Computed values

CF2 adsorbed on fluorinated monoclinic HfO2(-111), with 18.3 F per nm² (coverage 0.76 per nm², intact) was studied in r2SCAN+rVV10 (remark: the surface is metastable, as it has a lower form), where its shortest bond from adsorbate C to surface Hf equals 2.49 Å and its largest change in C-F bond length on adsorption equals -0.029 Å.